Simulation summary

Calculations on polar orthorhombic (Pca21) HfO$_2$ with La on 6.25% of the cation sites and compensating vacancies on 1.56% of the O sites (one Hf$_{30}$La$_2$O$_{63}$ quasi-random supercell as a single-domain (111) film, equibiaxial strain of +1%, Voigt axes set with 1 on the long axis and 3 on the polarization vector counted from the fluorite structure) with r2SCAN+rVV10 (remark: not checked against measurements) yield a clamped-film piezoelectric coefficient d$_{33}$,f along the film normal of -2.43 pm/V.
With B2GP-PLYP-D3(BJ)//ωB97X-D3(BJ), we obtain for Ir(C$_2$H$_4$) → Ir + C$_2$H$_4$ (gas phase) (remark: not checked against measurements; includes a large, rough spin-orbit shift) an energy required to break the bond at T = 0 K of 2.16 eV.
With HSE06 hybrid DFT, we obtain for N on Si's site in β-Si3N4 (space group P63/m) (net spin 1 μB at charge -2 and 0 μB at charge -3) a (2−/3−) CTL above the VBM of 3.88 eV and a (2−/3−) CTL below the CBM of 1.89 eV.
Calculations on gaseous BCl2(OH) (name: dichloro(hydroxy)borane) with CCSD(T)//ωB97X-D3(BJ) (remark: not checked against measurements) yield an ionisation energy (vertical) of 11.87 eV and an IP_ad of 11.36 eV.